PBE+D3(BJ) predicts that CuSnO2 in P4mm has a mean nearest-neighbour distance of 2.032 Å, an a of 3.847 Å and an average Cu-site bond length (4 nearest neighbors) of 1.955 Å.
DFT (PBEsol) gives HfZr2SiO8 in Pmm2 (on the lattice of HfZr2TiO8) a mean nearest-neighbour distance of 2.004 Å and an average Si-site bond length (4 nearest neighbors) of 1.943 Å.
DFT (PBEsol) predicts that Cd2STe in P3m1 ((0001) plane strained biaxially by +1.5%, remaining dimensions unchanged) has a mean nearest-neighbour distance of 2.615 Å, a smallest first-neighbour distance of cadmium of 2.531 Å and a maximum distance from Cd to its first-shell neighbors of 2.825 Å.
DFT (PBEsol) gives Lu4ScGaAl2O12 in R3 (+2.4% uniaxial deformation along [1-100], cell otherwise fixed) a mean nearest-neighbour distance of 2.013 Å, a smallest first-neighbour distance of oxygen of 1.941 Å and a maximum distance from O to its first-shell neighbors of 2.334 Å.
DFT (PBEsol) gives Fe2CoPd5 in P4/mmm (+1.5% biaxial strain in the (100) plane, other dimensions held) a mean nearest-neighbour distance of 2.658 Å, a smallest first-neighbour distance of cobalt of 2.675 Å and a maximum distance from Co to its first-shell neighbors of 2.718 Å.
DFT (PBEsol) gives cadmium monosulfide (CdS) in Fm-3m (same cell size and shape as CdSe) a mean nearest-neighbour distance of 2.815 Å and an average S-site bond length (6 nearest neighbors) of 2.815 Å.
DFT (PBEsol) predicts that CoPb in Pm-3m (same cell size and shape as CoSn) has a mean nearest-neighbour distance of 2.687 Å and an average Pb-site bond length (8 nearest neighbors) of 2.687 Å.
DFT (PBE) predicts that a 2D slab of SnGeRhVS6 has a mean nearest-neighbour distance of 2.353 Å, a thickness excluding van der Waals radii of 3.793 Å, an a of 6.230 Å and an average S-site bond length (3 nearest neighbors) of 2.419 Å.
DFT (PBEsol) gives TiNbCN in R3m (on the lattice of ZrNbCN) a mean nearest-neighbour distance of 2.230 Å and an average Ti-site bond length (6 nearest neighbors) of 2.241 Å.
rVV10 gives PdSeS in P21/c (+1% uniaxial strain along [001], other dimensions held) a mean nearest-neighbour distance of 2.325 Å, a smallest first-neighbour distance of sulfur of 2.141 Å and a maximum distance from S to its first-shell neighbors of 2.416 Å.
r2SCAN meta-GGA predicts that Ag2Pb in Fm-3m (same cell size and shape as Mg2Pb) has a mean nearest-neighbour distance of 2.953 Å and an average Ag-site bond length (4 nearest neighbors) of 2.953 Å.
DFT (PBEsol) gives PbSnO3 in Pm-3m (on the lattice of PbTiO3) a mean nearest-neighbour distance of 2.122 Å and an average Sn-site bond length (6 nearest neighbors) of 1.960 Å.